Simulation summary

formula & symmetry & theory & remark & excess enthalpy over a mechanical mixture of I-4m2 LaCoNiAs$_2$ and I-4m2 LaCoPtAs$_2$ [meV/atom] \\
\hline
orthorhombic La$_2$Co$_2$NiPtAs$_4$ & C222 & r2SCAN & doubtful: the cell and its end members may not have kept one structure & -3.647 \\